Computed values

orthorhombic SrBi2S4 in Cmcm by DFT (LDA) -> electron effective mass 0.21 m_0
cubic MoIrGe in F-43m, lattice fixed to that of TiIrGe by DFT (PBEsol) -> density of states within about 0.2 eV of the Fermi energy 0.786 states/eV per atom, average v_F 3.572 10⁵ m/s, isotropically averaged Drude plasma energy 4.536 eV, (ρλ)_avg over directions 9.640 10⁻¹⁶ Ω m²